## Si(100)-(2×1):OH,H (one OH and one H per dimer, same-side OH ordering along the row), recoil ejection of Si from the surface, kick along the outward normal to Si, 4 Si-Si bonds to the surface, 3.26 Å below the highest atom, 1.18 nm² cell at 0 K, one trajectory at 14.11 eV recoil
r²SCAN molecular dynamics results
instantaneous Ek of Si in the surface-normal direction at 5.57 fs: 12.49 eV
instantaneous Ek of Si in the surface-normal direction at 11.74 fs: 9.40 eV
instantaneous Ek of Si in the surface-normal direction at 17.58 fs: 7.36 eV
instantaneous Ek of Si in the surface-normal direction at 25.47 fs: 5.43 eV
instantaneous Ek of Si in the surface-normal direction at 34.33 fs: 4.33 eV
instantaneous Ek of Si in the surface-normal direction at 44.18 fs: 3.69 eV

## rearranged form of amorphous Si3N4 with F and NH, recoil ejection of Si from the surface, kick along the outward normal to the Si atom, which has 4 Si-N bonds to the surface and lies 1.73 Å below the highest atom, 1.16 nm² cell at 0 K, one trajectory after a recoil of 18.44 eV
r²SCAN molecular dynamics results
remark: a learned potential made the glass
instantaneous Ek of Si in the surface-normal direction at 4.94 fs: 14.72 eV
instantaneous Ek of Si in the surface-normal direction at 10.74 fs: 10.08 eV
instantaneous Ek of Si in the surface-normal direction at 17.17 fs: 8.90 eV
instantaneous Ek of Si in the surface-normal direction at 22.92 fs: 7.65 eV
instantaneous Ek of Si in the surface-normal direction at 30.52 fs: 5.59 eV
instantaneous Ek of Si in the surface-normal direction at 39.32 fs: 3.52 eV

## amorphous SiO2 surface with a free OH density of 1.4 nm⁻², recoil ejection of Si from the surface, Si atom 1.27 Å below the topmost atom, with 4 Si-O bonds to the surface, 23.43 eV recoil along the outward surface normal, 1.45 nm² cell, 0 K, single trajectory
r²SCAN molecular dynamics results
remark: a learned potential made the glass
instantaneous Ek of Si in the surface-normal direction at 43.38 fs: 2.79 eV
instantaneous Ek of Si in the surface-normal direction at 55.38 fs: 1.84 eV
instantaneous Ek of Si in the surface-normal direction at 71.88 fs: 1.31 eV
instantaneous Ek of Si in the surface-normal direction at 88.38 fs: 1.10 eV